## KNa2VO4, (100) film, about 14 Å thick (on the ordered crystal's own axes)
DFT (LDA) results
EA: 3.05 eV

## HfPtSe2Te2, free-standing 2D crystal
HSE03 results
remark: doubtful
EA: 4.60 eV

## Pb3SeTe2(010) [Pmmn], 12.7 Å thick
DFT-r2SCAN results
EA: 3.36 eV

## MgBeSe2(010) [Cm], 3.8 Å thick
r2SCAN+D3(BJ)-ATM results
EA: 2.59 eV

## Ba2Y2O5(010) [C2/m], 4.3 Å thick
DFT-HSE06 results
EA: 0.84 eV

## Li2CaBr4(110) [C2/m], 16.2 Å thick
DFT-r2SCAN results
EA: 2.12 eV

## In4S3Se3 [Pm], free-standing 2D crystal, 1 ML
r2SCAN+D3(BJ)-ATM+SOC results
remark: doubtful
EA: 4.40 eV

## BaReF6(11-20) [R-3m], 3.7 Å thick
HISS results
EA: 2.48 eV

## HfS2Cl2, I substituting for Cl in a sheet, 1 in 12
DFT-PBEsol results
EA: 4.26 eV

## InAl3N2P2(11-20) [P3m1], 7.0 Å thick
HSEsol results
EA: 3.84 eV

## Be2SnSiP4(100) [I-4], 10.5 Å thick
DFT-HSE06 results
EA: 4.93 eV

## BaMgBiF(100) [P4/nmm], 7.0 Å thick
DFT-HSE06 results
EA: 2.57 eV

## MgPb2SSe2 [Imm2], (100) surface, 10.2 Å film
DFT-PBEsol results
EA: 4.04 eV

## KAuC2(110) [P4/mmm], 12.0 Å thick
DFT-HSE06 results
EA: 2.67 eV

## α-Li2IrO3(010), 8.4 Å thick
r2SCAN+rVV10 results
EA: 5.28 eV

## B4P3As(11-20) [P3m1], 8.1 Å thick
DFT-r2SCAN results
EA: 4.51 eV